Calculations on Si2SSe3 [Cm] with PET-OMAD-S+D3(BJ) (machine-learned potential) (remark: doubtful: it relaxed to a cell whose proportions differ from the given one's by over 8%) yield a Hill shear modulus of 12.19 GPa, a VRH-averaged elastic modulus E of 30.39 GPa and a Poisson's ratio (Hill) of 0.246.

With MACE-MPA-0+D3(BJ) (machine-learned potential), we obtain for SrCa2O3 [Immm] a Hill shear modulus of 37.28 GPa, a VRH-averaged elastic modulus E of 98.03 GPa, a Poisson's ratio (Hill) of 0.315, a longitudinal acoustic velocity (polycrystalline average) of 6.036 km/s, a polycrystalline transverse sound velocity of 3.138 km/s and a θD from elastic constants of 416.9 K.

Calculations on FeNbO6V [P1] with SevenNet-l3i5 (machine-learned potential) (remark: doubtful: it relaxed to a cell whose proportions differ from the given one's by over 8%) yield a Hill shear modulus of 43.21 GPa, a VRH-averaged elastic modulus E of 111.5 GPa, a Poisson's ratio (Hill) of 0.290, a longitudinal acoustic velocity (polycrystalline average) of 5.773 km/s, a polycrystalline transverse sound velocity of 3.137 km/s and a θD from elastic constants of 449.9 K.

Calculations on CsNaMg2As2 [P4mm] with MACE-MPA-0 (machine-learned potential) yield a Hill shear modulus of 12.56 GPa, a VRH-averaged elastic modulus E of 31.31 GPa, an elastic tensor component C11 of 59.73 GPa, an elastic tensor component C12 of 8.83 GPa, an elastic tensor component C13 of 11.41 GPa and an elastic tensor component C33 of 21.44 GPa.

Calculations on BaBi2OSr3 [Immm] with MACE-MPA-0 (machine-learned potential) yield a Hill shear modulus of 21.51 GPa, a VRH-averaged elastic modulus E of 54.13 GPa, a maximum zone-centre vibrational frequency of the computational cell of 227.2 cm^-1, a Poisson's ratio (Hill) of 0.258, a longitudinal acoustic velocity (polycrystalline average) of 3.369 km/s and a polycrystalline transverse sound velocity of 1.923 km/s.

With MACE-MPA-0 (machine-learned potential), we obtain for InAl3N2As2 [Cm] a Hill shear modulus of 31.58 GPa, a VRH-averaged elastic modulus E of 84.24 GPa, a Poisson's ratio (Hill) of 0.334, a HV (empirical estimate) of 4.768 GPa, a longitudinal acoustic velocity (polycrystalline average) of 5.323 km/s and a polycrystalline transverse sound velocity of 2.659 km/s.

Calculations on rhombohedral BTO [R3m] with DFT-PBEsol yield a Hill shear modulus of 60.01 GPa, a VRH-averaged elastic modulus E of 155.1 GPa, an elastic tensor component C11 of 268.0 GPa, an elastic tensor component C12 of 80.07 GPa and an elastic tensor component C13 of 43.82 GPa. Measurements on BaTiO3 (P4mm) find a shear modulus of 37 GPa (298 K) and a Young's modulus of 110 GPa (ceramic, poled).

With SevenNet-0 (machine-learned potential), we obtain for Ge4MoV [C2/m] a Hill shear modulus of 44.96 GPa, a VRH-averaged elastic modulus E of 122.5 GPa, a Poisson's ratio (Hill) of 0.363, a longitudinal acoustic velocity (polycrystalline average) of 5.121 km/s, a polycrystalline transverse sound velocity of 2.377 km/s and a θD from elastic constants of 321.7 K.

Calculations on As3Ga2In2Sb [Cm] with DFT-PBEsol yield a Hill shear modulus of 30.35 GPa, a VRH-averaged elastic modulus E of 77.31 GPa, a maximum zone-centre vibrational frequency of the computational cell of 251.0 cm^-1, a Poisson's ratio (Hill) of 0.274, a HV (empirical estimate) of 4.582 GPa and a longitudinal acoustic velocity (polycrystalline average) of 4.189 km/s.

With GFN1-xTB (tight binding), we obtain for Al2As2GaP [I-4m2] a Hill shear modulus of 32.36 GPa, a VRH-averaged elastic modulus E of 83.23 GPa, an elastic tensor component C11 of 115.7 GPa, an elastic tensor component C12 of 30.08 GPa, an elastic tensor component C13 of 50.24 GPa and an elastic tensor component C33 of 91.33 GPa.

With vdW-DF2, we obtain for Y4AsN3 [Pm-3m] a Hill shear modulus of 84.42 GPa, a VRH-averaged elastic modulus E of 202.0 GPa, a maximum zone-centre vibrational frequency of the computational cell of 333.7 cm^-1, a Poisson's ratio (Hill) of 0.197, a longitudinal acoustic velocity (polycrystalline average) of 6.484 km/s and a polycrystalline transverse sound velocity of 3.985 km/s.

Calculations on LiIrSe2 [R-3m] with MACE-MPA-0 (machine-learned potential) yield a Hill shear modulus of 20.42 GPa, a VRH-averaged elastic modulus E of 54.76 GPa, an elastic tensor component C11 of 142.5 GPa, an elastic tensor component C12 of 70.13 GPa, an elastic tensor component C13 of 28.28 GPa and an elastic tensor component C33 of 55.44 GPa.

Calculations on AgAs2Ga3Te2 [P-4m2] with BLYP yield a Hill shear modulus of 20.86 GPa, a VRH-averaged elastic modulus E of 53.20 GPa, an elastic tensor component C11 of 69.11 GPa, an elastic tensor component C12 of 19.01 GPa, an elastic tensor component C13 of 28.70 GPa and an elastic tensor component C33 of 64.06 GPa.

With PET-OMat-S (machine-learned potential), we obtain for In2ZnZr [I4/mmm] a Hill shear modulus of 32.51 GPa, a VRH-averaged elastic modulus E of 84.66 GPa, an elastic tensor component C11 of 95.70 GPa, an elastic tensor component C12 of 71.57 GPa, an elastic tensor component C13 of 50.59 GPa and an elastic tensor component C33 of 105.5 GPa.

Calculations on HfTi5C3 [P31m] with GFN1-xTB (tight binding) yield a Hill shear modulus of 87.93 GPa, a VRH-averaged elastic modulus E of 227.0 GPa, an elastic tensor component C11 of 291.4 GPa, an elastic tensor component C12 of 108.6 GPa, an elastic tensor component C13 of 126.9 GPa and an elastic tensor component C33 of 325.8 GPa.

With PET-OMat-S (machine-learned potential), we obtain for HfMoN4Zr2 [I4/mmm] a Hill shear modulus of 98.16 GPa, a VRH-averaged elastic modulus E of 260.9 GPa, an elastic tensor component C11 of 499.1 GPa, an elastic tensor component C12 of 132.9 GPa, an elastic tensor component C13 of 114.7 GPa and an elastic tensor component C33 of 569.9 GPa.

With PET-OMat-S+D3(BJ) (machine-learned potential), we obtain for AsSbSr2Zn [Cmc2_1] a Hill shear modulus of 26.21 GPa, a VRH-averaged elastic modulus E of 63.54 GPa, a Poisson's ratio (Hill) of 0.212, a longitudinal acoustic velocity (polycrystalline average) of 3.792 km/s, a polycrystalline transverse sound velocity of 2.292 km/s and a θD from elastic constants of 245.2 K.

Calculations on Cd2Hg3SSe4 [R3m] with Stillinger-Weber (force field) yield a Hill shear modulus of 24.61 GPa, a VRH-averaged elastic modulus E of 64.15 GPa, an elastic tensor component C11 of 89.69 GPa, an elastic tensor component C12 of 37.32 GPa, an elastic tensor component C13 of 35.15 GPa and an elastic tensor component C33 of 93.78 GPa.

With DFT-PBEsol, we obtain for CrNi8V [P4/m] a Hill shear modulus of 109.4 GPa, a VRH-averaged elastic modulus E of 285.7 GPa, an elastic tensor component C11 of 365.3 GPa, an elastic tensor component C12 of 166.4 GPa, an elastic tensor component C13 of 203.8 GPa and an elastic tensor component C33 of 332.0 GPa.

With MACE-MPA-0 (machine-learned potential), we obtain for As4BaMg2Sr3 [Cm] a Hill shear modulus of 20.48 GPa, a VRH-averaged elastic modulus E of 52.08 GPa, a Poisson's ratio (Hill) of 0.271, a longitudinal acoustic velocity (polycrystalline average) of 3.974 km/s, a polycrystalline transverse sound velocity of 2.227 km/s and a θD from elastic constants of 237.2 K.

Calculations on HPSr [R3m] with PET-OMat-S (machine-learned potential) yield a Hill shear modulus of 20.80 GPa, a VRH-averaged elastic modulus E of 52.04 GPa, an elastic tensor component C11 of 64.45 GPa, an elastic tensor component C12 of 26.19 GPa, an elastic tensor component C13 of 21.32 GPa and an elastic tensor component C33 of 50.42 GPa.

Calculations on Pb2SSe2Sn [P-3m1] with PET-OMAD-S (machine-learned potential) yield a Hill shear modulus of 22.94 GPa, a VRH-averaged elastic modulus E of 59.60 GPa, an elastic tensor component C11 of 80.14 GPa, an elastic tensor component C12 of 26.26 GPa, an elastic tensor component C13 of 42.42 GPa and an elastic tensor component C33 of 63.11 GPa.

Calculations on MoPt2W [Cmmm] with PET-OMAD-S (machine-learned potential) yield a Hill shear modulus of 155.0 GPa, a VRH-averaged elastic modulus E of 395.6 GPa, a Poisson's ratio (Hill) of 0.277, a longitudinal acoustic velocity (polycrystalline average) of 5.193 km/s, a polycrystalline transverse sound velocity of 2.886 km/s and a θD from elastic constants of 388.5 K.

With DFT-PBEsol, we obtain for Mg2Hg2S3Se [R3m] a Hill shear modulus of 15.73 GPa, a VRH-averaged elastic modulus E of 43.10 GPa, an elastic tensor component C11 of 84.20 GPa, an elastic tensor component C12 of 46.12 GPa and an elastic tensor component C13 of 38.56 GPa.

Calculations on GeSe6SiSn2 [R3] with MACE-MPA-0 (machine-learned potential) yield a Hill shear modulus of 14.42 GPa, a VRH-averaged elastic modulus E of 39.28 GPa, a maximum zone-centre vibrational frequency of the computational cell of 227.3 cm^-1, a formation energy referenced to the R-3 phases of SnGeSe3 and SnSiSe3 of 6.396 meV/atom, a Poisson's ratio (Hill) of 0.361 and a longitudinal acoustic velocity (polycrystalline average) of 3.546 km/s.

Calculations on zinc blende magnesium selenide with PET-OMAD-S (machine-learned potential) yield a Hill shear modulus of 11.21 GPa, a VRH-averaged elastic modulus E of 31.00 GPa, an elastic tensor component C11 of 52.17 GPa, an elastic tensor component C12 of 40.16 GPa, an elastic tensor component C44 of 17.01 GPa and a Poisson's ratio (Hill) of 0.383.

With DFT-PBEsol, we obtain for YAlO3 (yttrium orthoaluminate) [P6_3cm] a Hill shear modulus of 89.43 GPa, a VRH-averaged elastic modulus E of 229.5 GPa, an elastic tensor component C11 of 246.2 GPa, an elastic tensor component C12 of 110.4 GPa, an elastic tensor component C13 of 142.3 GPa and an elastic tensor component C33 of 341.7 GPa.

Calculations on N4Sc4Ti [I4/m] with MACE-MPA-0 (machine-learned potential) yield a Hill shear modulus of 116.8 GPa, a VRH-averaged elastic modulus E of 279.9 GPa, an elastic tensor component C11 of 299.9 GPa, an elastic tensor component C12 of 60.25 GPa, an elastic tensor component C13 of 89.71 GPa and an elastic tensor component C33 of 315.1 GPa.

Calculations on CuPtSnZr [F-43m] with MACE-MPA-0 (machine-learned potential) yield a Hill shear modulus of 23.28 GPa, a VRH-averaged elastic modulus E of 66.32 GPa, an elastic tensor component C11 of 158.6 GPa, an elastic tensor component C12 of 139.7 GPa, an elastic tensor component C44 of 41.95 GPa and a Poisson's ratio (Hill) of 0.424.

Calculations on AlAs2Ga5N4 [P3m1] with PET-MAD-S 1.6 (machine-learned potential) yield a Hill shear modulus of 58.21 GPa, a VRH-averaged elastic modulus E of 151.5 GPa, an elastic tensor component C11 of 188.7 GPa, an elastic tensor component C12 of 85.97 GPa, an elastic tensor component C13 of 87.27 GPa and an elastic tensor component C33 of 255.4 GPa.

Calculations on As4Ba3Cd2Cu2 [P-3m1] with DFT-PBEsol yield a Hill shear modulus of 33.23 GPa, a VRH-averaged elastic modulus E of 83.11 GPa, an elastic tensor component C11 of 109.1 GPa, an elastic tensor component C12 of 34.66 GPa, an elastic tensor component C13 of 32.27 GPa and an elastic tensor component C33 of 86.86 GPa.

Calculations on MnO6SSr2 [Fm-3m] with DFT-PBEsol (remark: not the ground state) yield a Hill shear modulus of 82.08 GPa, a VRH-averaged elastic modulus E of 209.5 GPa, a maximum local spin moment of 4.133 μ_B, a Poisson's ratio (Hill) of 0.276, a longitudinal acoustic velocity (polycrystalline average) of 6.986 km/s and a polycrystalline transverse sound velocity of 3.885 km/s.